DFT results

compound, symmetry, system, theory, remark, result
FeCo4, C2/m, "(1 0 0) slab, film 3.6 angstroms in thickness", PBEsol, -, mean distance to the nearest neighbour 2.363 Å; distance between the film's outermost nuclei 2.610 Å; shortest distance between two atoms 2.353 Å
Ga2Al2P3Cl3, -, "(100) film, ca. 10 Å thick, in the ordered crystal's own setting, outermost P sites occupied by N", PBEsol, -, mean distance to the nearest neighbour 2.064 Å; height between the outermost atoms 10.84 Å; distance from a replaced site to the nearest atom of the rest of the film 1.792 Å
VMnAlB2, Amm2, "(010) surface, 8.7 Å film", PBEsol, doubtful, mean distance to the nearest neighbour 1.996 Å; distance between the film's outermost nuclei 7.363 Å; shortest distance between two atoms 1.713 Å
GaBSb2, P3m1, "(11-20) slab, film 4.0 angstroms in thickness", PBEsol, -, mean distance to the nearest neighbour 2.287 Å; distance between the film's outermost nuclei 2.892 Å; shortest distance between two atoms 2.181 Å
ordered ZnS0.8Se0.2, R3m, "(11-20) slab, film 7.8 angstroms in thickness", PBE, -, mean distance to the nearest neighbour 2.313 Å; distance between the film's outermost nuclei 6.564 Å; shortest distance between two atoms 2.280 Å
HfZrCN, P3m1, "(11-20) slab, film 4.8 angstroms in thickness", PBE, -, mean distance to the nearest neighbour 2.128 Å; distance between the film's outermost nuclei 3.171 Å; shortest distance between two atoms 2.063 Å
TaPbSe2, P-6m2, "(11-20) slab, film 3.5 angstroms in thickness", PBE, -, mean distance to the nearest neighbour 2.677 Å; distance between the film's outermost nuclei 2.184 Å; shortest distance between two atoms 2.559 Å
PbSb2O6-type CaSb2O6, -, "(11-20) slab, film 5.3 angstroms in thickness", r²SCAN, -, mean distance to the nearest neighbour 1.951 Å; distance between the film's outermost nuclei 4.454 Å; shortest distance between two atoms 1.841 Å
TiPdSi2, Pmn2_1, "(1 0 0) slab, film 5.9 angstroms in thickness", PBE, -, mean distance to the nearest neighbour 2.509 Å; distance between the film's outermost nuclei 4.170 Å; shortest distance between two atoms 2.460 Å
ordered Cs0.5K0.5Br, P-3m1, "(11-20) slab, film 7.1 angstroms in thickness", PBEsol, -, mean distance to the nearest neighbour 3.223 Å; distance between the film's outermost nuclei 4.874 Å; shortest distance between two atoms 3.122 Å
TaSiC2, P3m1, "(11-20) slab, film 6.4 angstroms in thickness", PBE, -, mean distance to the nearest neighbour 1.901 Å; distance between the film's outermost nuclei 4.973 Å; shortest distance between two atoms 1.810 Å
ordered CuIn0.5Al0.5O2, C2/m, "(0 1 0) slab, film 7.5 angstroms in thickness", LDA, -, mean distance to the nearest neighbour 1.845 Å; distance between the film's outermost nuclei 6.270 Å; shortest distance between two atoms 1.748 Å
rock salt AgCl, -, "(0 0 1) slab, film 13.6 angstroms in thickness", r²SCAN, -, mean distance to the nearest neighbour 2.748 Å; distance between the film's outermost nuclei 11.26 Å; shortest distance between two atoms 2.716 Å
EuGe2-type CaSi2, P-3m1, "(11-20) surface, 3.9 Å film", PBE, -, mean distance to the nearest neighbour 2.643 Å; distance between the film's outermost nuclei 2.101 Å; shortest distance between two atoms 2.312 Å
AlN, -, "(10-10) film, about 8 Å thick, with Sc for the outermost Al", PBEsol, -, mean distance to the nearest neighbour 1.899 Å; height between the outermost atoms 6.618 Å; distance from a replaced site to the nearest atom of the rest of the film 1.991 Å
Ag2CeAs2, P-3m1, "(11-20) slab, film 8.7 angstroms in thickness", PBE, -, mean distance to the nearest neighbour 2.698 Å; distance between the film's outermost nuclei 6.675 Å; shortest distance between two atoms 2.616 Å
trigonal Te, -, "(0001) slab, film 15.9 angstroms in thickness", PBEsol, -, mean distance to the nearest neighbour 2.839 Å; distance between the film's outermost nuclei 13.10 Å; shortest distance between two atoms 2.761 Å
SnGe2Te3, Cm, "(0 1 0) slab, film 4.2 angstroms in thickness", PBEsol, -, mean distance to the nearest neighbour 2.773 Å; distance between the film's outermost nuclei 2.235 Å; shortest distance between two atoms 2.733 Å
6R-TaS2, -, "sheet, 2-layer", PBE+D3(BJ), -, mean distance to the nearest neighbour 2.468 Å; height between the outermost atoms 8.978 Å; mean spacing of the layers 5.865 Å
Li3PS4, I-42m, "(1 0 0) slab, film 11.1 angstroms in thickness", PBEsol, -, mean distance to the nearest neighbour 2.158 Å; distance between the film's outermost nuclei 10.63 Å; shortest distance between two atoms 2.016 Å
C, R-3m, "sheet, 4-layer", rev-vdW-DF2, -, mean distance to the nearest neighbour 1.423 Å; height between the outermost atoms 10.30 Å; mean spacing of the layers 3.432 Å
CoCu, P2/m, "(0 0 1) slab, film 6.1 angstroms in thickness", PBEsol, -, mean distance to the nearest neighbour 2.408 Å; distance between the film's outermost nuclei 4.173 Å; shortest distance between two atoms 2.369 Å
Fe3Co2Ni, P4/mmm, "(1 1 0) slab, film 4.1 angstroms in thickness", PBE, -, mean distance to the nearest neighbour 2.370 Å; distance between the film's outermost nuclei 2.132 Å; shortest distance between two atoms 2.363 Å
Sb2Te3, Pnma, "sheet, number of layers: 1", PBE+D3(BJ), -, mean distance to the nearest neighbour 2.920 Å; height between the outermost atoms 6.595 Å; lattice constant a 4.236 Å; lattice constant b 10.34 Å